First-principles data

HISS + transition-state theory with r²SCAN prefactors run on interstitial hydrogen in amorphous gallium zinc oxide (Ga:Zn = 5:1), 174-atom sample no. 6 (remark: a learned potential made the glass; the activation energy is too high, to judge by measurements) finished: log10 defect diffusivity (cm²/s), 100 °C, E_F at conduction band minimum, trapping at q = -1 = -26.8, log10 defect diffusivity (cm²/s), 200 °C, E_F at conduction band minimum, trapping at q = -1 = -21.4, log10 defect diffusivity (cm²/s), 300 °C, E_F at conduction band minimum, trapping at q = -1 = -17.8, log10 defect diffusivity (cm²/s), 400 °C, E_F at conduction band minimum, trapping at q = -1 = -15.3